crystal	space group	case	method	remark	result
SiH₄(ads) → SiH₃(ads) + H(ads) on Mo(110) at an O precoverage of 8.0 nm⁻²	-	periodic surface cell of 1.12 square nanometres	harmonic transition-state theory on r²SCAN+rVV10//rev-vdW-DF2	the same calculation in rev-vdW-DF2 missed its lab check on clean surfaces' barriers; the layer rearranges into a higher form than its reference, and a lower one may exist; an adsorbed state may be short-lived; it may split as it lands	log10 of the forward rate constant in s⁻¹ at 200 °C 9.9; log10 of the forward rate constant in s⁻¹ at 300 °C 10.5; log10 of the forward rate constant in s⁻¹ at 400 °C 10.9
TiC	Fm3̄m, cubic	substitutional copper on the titanium site, element-rich limits at μ_i = μ_i(pure element) or where a vacancy formation energy reaches zero, other compounds neglected	PBEsol on r²SCAN geometries	not checked against measurements	dissolution energy of Cu from bulk Cu (Ti-rich) 5.24 eV; dissolution energy of Cu from bulk Cu (C-rich) 4.57 eV
amorphous InGaZnO4	-	In atom (bonded to 6 O; 3.58 Å from the defect) at an O vacancy (charge 0; the missing O was bonded to 3 In and 1 Ga; nearest metals In at 1.7 Å, In at 2.2 Å, Ga at 2.2 Å, In at 2.3 Å and Ga at 3.5 Å)	LAK on r²SCAN geometries	such values missed their lab check, which had only other elements; a learned potential made the glass; it may ionize in a larger cell	C_Q (e²qQ/h) of ¹¹⁵In 236 MHz
AlN(0001) with θ(NH₂) = 0.75 and θ(NH₃) = 0.25 per top-layer Al atom	-	reaction N-H* + Ru(cymene)(chd) → N-Ru(chd)(cymene·H)* (Ru(cymene)(chd) = (1,3-cyclohexadiene)(p-cymene)ruthenium), in-plane cell area 1.00 nm², pressure of the gas 10 Pa	transition-state theory on HSE06-D3(BJ)//r²SCAN+rVV10	r2SCAN+rVV10 missed its lab check on sticking probabilities; a lower path may exist; crowded by its periodic images; the path runs on past a lower product; the polar slab has an unscreened field; the product can fall back, so it assumes a further step that takes 1 s; with estimated vibrations	log10(r_net / s⁻¹) per site at 150 °C, competing reactions neglected -34.4; log10(r_net / s⁻¹) per site at 250 °C, competing reactions neglected -30.8; log10(r_net / s⁻¹) per site at 350 °C, competing reactions neglected -28.3; log10(r_net / s⁻¹) per site at 450 °C, competing reactions neglected -26.5
Zn and Ti co-doped wurtzite GaN (16.7% and 16.7% of cation sites, respectively)	-	relaxed lattice parameters and positions (zero stress), one Ga₃₂Zn₈Ti₈N₄₈ SQS, no configurational averaging	DFT-LDA	not checked against measurements	a-axis length 3.181 angstrom; c-axis length 5.140 angstrom
amorphous In-Ga-Zn oxide (In:Ga:Zn = 1:1:2)	-	In atom (with a share of the trapped electrons; neighbours O at 2.12, 2.16, 2.19 and 2.48 Å; nearest metal Zn at 2.58 Å; 1.81 Å from the defect) at an O vacancy (charge 0; the missing O was bonded to 3 In and 1 Zn; nearest metals In at 1.8 Å, Zn at 1.8 Å, In at 2.2 Å, In at 2.9 Å and Zn at 3.7 Å)	r²SCAN ΔSCF	not checked against measurements; a learned potential made the glass	In 3d XPS binding energy shift vs. the mean over In atoms in the defect-free film -0.14 eV
the aqueous oxidation of the In-P bond of In(OH)2(H2O)-PH2 (a cluster model of InP) by H2O2	-	3 further explicit waters, etchant at 1 mol/L, multistep oxidation	ωB97M-V/SMD//B3LYP-D4	this method missed its lab check; includes the metal's uptake of water; the metal may hold too few waters	free energy of the pre-reaction complex with respect to the isolated reactants at 25 °C -15.0 kJ/mol; Gibbs energy of the first intermediate relative to the separated reactants (with the bond whole and no new group other than water on the metal after the oxidant has split, 25 °C) -289.5 kJ/mol; Gibbs energy of the second intermediate relative to the separated reactants (with the bond whole and no new group other than water on the metal after the oxidant has split, 25 °C) -322.7 kJ/mol; Gibbs free energy of TS3 (In-O bond formation) relative to the separated reactants at 25 °C -304.4 kJ/mol; Gibbs energy of the third intermediate relative to the separated reactants (with the bond whole and a new group other than water on the metal after the oxidant has split, 25 °C) -323.3 kJ/mol; TS4 Gibbs free energy w.r.t. reactants at infinite separation (In–O bond making, 25 °C) -303.2 kJ/mol
the reaction Zn(C2H5)* + RhCl(CO)2* → Zn(C2H5)Cl* + Rh(CO)2* on Rh(111)	-	-	harmonic transition-state theory on optB88-vdW//rev-vdW-DF2	the same calculation in rev-vdW-DF2 missed its lab check on barriers; no saddle was found on the path; a reactant or product has no intact minimum	base-10 logarithm of the per-site forward rate constant in s⁻¹ at 200 °C and unit coverages 11.4; base-10 logarithm of the per-site forward rate constant in s⁻¹ at 300 °C and unit coverages 11.7; base-10 logarithm of the per-site forward rate constant in s⁻¹ at 400 °C and unit coverages 12.0
c-BN	-	substitutional oxygen on the nitrogen site adjacent to substitutional carbon on the nitrogen site, minimum-energy configuration at every charge state	r²SCAN	not checked against measurements	defect relaxation volume for q = 0 2.3 Å^3; (dE_f/dε_∥)_min over orientations, (001) biaxial strain, tension positive, q = 0 -91 meV/%; (dE_f/dε_∥)_max over orientations, (001) biaxial strain, tension positive, q = 0 -84 meV/%; minimum ∂E_form/∂ε over orientations, uniaxial tension along [110] with lateral relaxation, charge state 0 -52 meV/%; strain derivative of the defect formation energy for uniaxial stress along [110] (tensile strain positive), charge state 0, maximum over defect orientations -36 meV/%
β-ZrF₄(1̄11) surface	-	reaction Zr* + 4 F* + HBr(g) → Zr vacancy + ZrF3Br(g) + HF(g) at a top Zr atom (originally bonded to 6 F), in-plane supercell area: 1.80 nm2	rev-vdW-DF2//r²SCAN+rVV10	r2SCAN+rVV10 missed its lab check on which materials etch	overall reaction energy per removed atom 2.25 eV
reaction Co(EtCp)* → Co* + (EtCp)* on Co(0001)	-	-	harmonic transition-state theory on r²SCAN+rVV10//rev-vdW-DF2	the same calculation in rev-vdW-DF2 missed its lab check on barriers; the saddle has no imaginary mode on a rigid slab	log10 of the forward rate constant in s⁻¹ at 200 °C 5.9; log10 of the forward rate constant in s⁻¹ at 300 °C 7.0; log10 of the forward rate constant in s⁻¹ at 400 °C 7.8; lg(k_rev/s⁻¹) at 300 °C, site-normalised, unit coverages 8.5
atomic O adsorbed on fluorinated rutile SnO2(110), with 4.7 terminal F and 4.7 bridging F per nm²	-	coverage 0.78 per nm²	r²SCAN+rVV10	-	deformation energy of the surface 1.67 eV; E_int between the deformed adsorbate and surface -2.33 eV; ΔE_c,nl on adsorption (nonlocal dispersion term) -0.14 eV; adsorption ΔZPE 0.09 eV; highest harmonic wavenumber of the adsorbate 936 cm^-1
HfNiP	Pnma, orthorhombic	r2SCAN-optimized geometry with lattice parameters b < a < c	r²SCAN + SOC + Boltzmann transport with a constant mean free path	not checked against measurements	orbital MR (B ⊥ I, Bλ = 100 T nm, three-axis average) 2.9 %; orbital MR (B ⊥ I, Bλ = 1000 T nm, three-axis average) 65 %; orbital Δρ/ρ (B ∥ I, three-axis average, Bℓ = 100 T nm) 1.3 %; orbital Δρ/ρ (B ∥ I, three-axis average, Bℓ = 1000 T nm) 23 %
Zr5RuSb3	P63/mcm	r2SCAN structure	PBEsol + Boltzmann transport with a constant mean free path	the same calculation in r2SCAN missed its lab check; the mean Hall coefficient's sign depends on the scattering that is assumed	initial slope dρ_H/dB of the ordinary Hall resistivity for B ∥ a at 295 K (negative if electron-like) 1.93 ×10⁻¹⁰ m³/C; low-field ordinary Hall coefficient R_H at 295 K for B ∥ c -2.28 ×10⁻¹⁰ m³/C; 295 K ordinary Hall coeff. (low field, avg. over directions, − for electrons, + for holes) 0.527 ×10⁻¹⁰ m³/C
IrCl + F⁺ + 2e⁻ channel in the electron ionization of gas-phase IrFCl	-	-	CCSD(T)//ωB97X-D3(BJ)	not checked against measurements	E_th (thermochemical, 0 K) 22.01 eV
α-cristobalite SiO2(101) with 4.9 single silanols per nm²	-	etch step (*O)3SiCl + HF(g) → (*O)2SiClF + *OH (HF breaking the Si-O back bond), 1.63 nm² cell	HSE06-D3(BJ)//r²SCAN+rVV10 with a CCSD(T) cluster correction	not checked against measurements	pre-reaction adsorption energy (negative = favorable) -0.59 eV; energy of reaction (infinitely separated reactants to product) 0.71 eV
the fcc Cu(111) / D513 Ni2Al3(11-20) junction	-	listed from the bottom up, matched at 12:2 surface cells, strained by up to 2.8%, close-packed rows parallel	RPBE	the same calculation in r2SCAN missed its lab check; an idealized interface	interfacial work of adhesion, Ni₂Al₃ overlayer on Cu 2.28 J/m²
SiC	F4̄3m, cubic	tensile loading in the [100] direction, uniaxial stress state	GGA-PBEsol	not checked against measurements	ε_eng at peak tensile stress 32.5 %
Rh_4 cluster on the clean RuAl(110) surface	-	before reaction with the surface	GGA-PBEsol	the same calculation in r2SCAN+rVV10 missed its lab check; a larger cell may hold a lower, longer shape	energy of the heaped or upright form less the flat-lying form 1.44 eV
the gas-phase reaction SiF3(iPr-amd) → SiF3 + iPr-amd	-	iPr-amd: N,N'-diisopropylacetamidinato	a collision-limit estimate on r²SCAN-D4//PBE0-D3(BJ)	not checked against measurements	log10 of an upper bound on the high-pressure rate constant in s⁻¹ at 200 °C -27.3; log10 of an upper bound on the high-pressure rate constant in s⁻¹ at 300 °C -19.0; log10 of an upper bound on the high-pressure rate constant in s⁻¹ at 400 °C -13.1
reaction WF₃Cl₃(g) + e⁻ → WF₂Cl₃⁺(g) + F⁻(g) + e⁻	-	-	CCSD(T)//ωB97X-D3(BJ)	not checked against measurements; some of this molecule's thresholds have a large triples correction	E_th (thermochemical, 0 K) 9.39 eV
gaseous CH3CH(CH3)NHCCH	-	10 Pa in 100 Pa of N2	unimolecular rate theory on r²SCAN-D4//PBE0-D3(BJ)	the same calculation in ωB97M-V missed its lab check on main-group rates; faster routes may be missing	upper-limit log10 k_tot (k_tot in s⁻¹), single-step unimolecular dissociation, all channels, 100 °C -12.8; upper-limit log10 k_tot (k_tot in s⁻¹), single-step unimolecular dissociation, all channels, 200 °C -5.9; upper-limit log10 k_tot (k_tot in s⁻¹), single-step unimolecular dissociation, all channels, 300 °C -1.6; upper-limit log10 k_tot (k_tot in s⁻¹), single-step unimolecular dissociation, all channels, 400 °C 1.2; minimum possible temperature for the overall single-step unimolecular decomposition rate to reach 0.01 s⁻¹ 290 °C
ScAl	Pm3̄m, cubic	substitutional chlorine on the scandium site	RPBE + defect scattering theory	not checked against measurements; may depend on the cell's size	Δρ_0/c in the dilute limit 48.8 μΩ cm per at.%
amorphous In-Ga-Zn oxide (In:Ga:Zn = 5:1:6)	-	Zn atom (bonded to 4 O; 2.54 Å from the defect) at an O vacancy (charge +2; the missing O was bonded to 1 In and 3 Zn; nearest metals Zn at 2.0 Å, In at 2.3 Å, Zn at 2.4 Å, Zn at 2.5 Å and In at 3.6 Å)	HSE06 on r²SCAN geometries	such values missed their lab check; a learned potential made the glass	zinc-67 quadrupolar coupling C_Q 28.0 MHz